DFT results

- BeZn5S4Te2 in No. 146: GW (G0W0 from r²SCAN) computed energy gap 2.48 eV
- CdPb4S5 in No. 139, uniaxially strained by -1% along [100]: evGW@r²SCAN computed energy gap 1.25 eV
- MgLaLuO4 in Aem2, at 6 GPa: WC computed energy gap 3.83 eV
- Ti2AlO5 in No. 63: HSE06 computed energy gap 0.00 eV
- Ta2SnSe4 in No. 44, +3.6% equibiaxial strain in (100), other strain components zero: SOGGA computed energy gap 0.00 eV
- Sn6Ge5Pb in No. 156: vdW-DF-cx computed energy gap 0.00 eV
- ZnSe in No. 160: HSE06 computed energy gap 2.41 eV; vs lab value: ZnSe (cubic, F-43m): band gap = 2.67 eV (300 K)
- IrCo5Ni in No. 107: HSE06 computed energy gap 0.00 eV